First-principles data

According to LDA, the Ca1 Cu2 Mg5(100) surface (Immm) (10.2 Å film) has a surface energy of 0.91 J/m². According to r2SCAN, the Au2 La2 Ni1(010) surface (C2/m) (4.0 Å film) has a surface energy of 1.05 J/m². At the r²SCAN+SOC level, the Ge2 Ta3(100) surface (P4/mbm) (10.2 Å film) shows a surface energy of 2.14 J/m². According to HISS, the Ir1 P1 Zr1(100) surface (Pnma) (9.7 Å film) (remark: doubtful: it includes the strain energy of another functional's geometry) has a surface energy of 2.67 J/m². At the PBEsol level, the Ti2GaN MAX phase(10-10) surface (5.2 Å film) shows a surface energy of 2.47 J/m². At the r2SCAN level, the (110) surface of MgZnTe2 (I-42d) (15.5 Å film) shows a surface energy of 0.35 J/m². At the HSE12 level, the Au1 Cs1 F6(11-20) surface (R-3m) (4.0 Å film) (remark: doubtful: it includes the strain energy of another functional's geometry) shows a surface energy of 0.07 J/m². According to r²SCAN+rVV10, the (110) surface of WFePt2 (P4/mmm) (3.8 Å film) (remark: doubtful: it includes the strain energy of another functional's geometry) has a surface energy of 2.83 J/m². At the PET-OMat-S (machine-learned potential) level, the zinc-blende CdSe(110) surface (F-43m) (4.3 Å film) shows a surface energy of 0.21 J/m². According to PET-MAD-S 1.6 (machine-learned potential), the Mg2 Pb3 S3 Se2(11-20) surface (R-3m) (8.0 Å film) has a surface energy of 0.35 J/m². At the r²SCAN+rVV10 level, the Ir3 Pt1(11-20) surface (R-3m) (5.5 Å film) (remark: doubtful: it includes the strain energy of another functional's geometry) shows a surface energy of 3.31 J/m². According to r2SCAN, the Ce1 Ru1 Sn1(001) surface (C2/m) (4.8 Å film) has a surface energy of 1.17 J/m². At the r2SCAN level, the Cd1 Co2 F6(10-10) surface (P-31m) (9.0 Å film) shows a surface energy of 0.84 J/m². At the HSE06 level, the Cu6 La2 P3(10-10) surface (P-62m) (12.4 Å film) (remark: doubtful: it includes the strain energy of another functional's geometry) shows a surface energy of 0.93 J/m². At the PBEsol level, the As1 Ca2 Mg1 Sb1(100) surface (Cmc2_1) (4.4 Å film) shows a surface energy of 0.74 J/m². According to r2SCAN, the (001) surface of La5Pt2 (C2/c) (3.6 Å film) has a surface energy of 0.94 J/m². According to LDA, the Au1 Ge1 Zr4(101) surface (P4/mcc) (8.4 Å film) (remark: doubtful: it includes the strain energy of another functional's geometry) has a surface energy of 1.89 J/m². According to LDA, the Ge2 Sb2 Se1 Te4(010) surface (Cm) (11.8 Å film) (remark: doubtful: it includes the strain energy of another functional's geometry) has a surface energy of 0.36 J/m². According to r2SCAN, the As2 Ga1 In3 Sb2(100) surface (C2/m) (13.4 Å film) (remark: doubtful: it includes the strain energy of another functional's geometry) has a surface energy of 0.41 J/m². At the HSE06 level, the Hf1 Nb1 Pd1 Ti1(110) surface (P4mm) (6.9 Å film) (remark: doubtful: it includes the strain energy of another functional's geometry) shows a surface energy of 2.07 J/m². At the r2SCAN level, the Hf1 Ir2 Zn1(110) surface (Fm-3m) (8.8 Å film) shows a surface energy of 2.23 J/m². At the HSEsol level, the Al1 In1 S2(100) surface (C2) (5.0 Å film) (remark: doubtful: it includes the strain energy of another functional's geometry) shows a surface energy of 0.15 J/m². According to HISS, the (010) surface of Ga2Al3As4Sb (Imm2) (4.1 Å film) (remark: doubtful: it includes the strain energy of another functional's geometry) has a surface energy of 0.63 J/m². According to PBEsol, the Ge1 Mg1 Sr1(100) surface (Pnma) (7.8 Å film) has a surface energy of 1.04 J/m².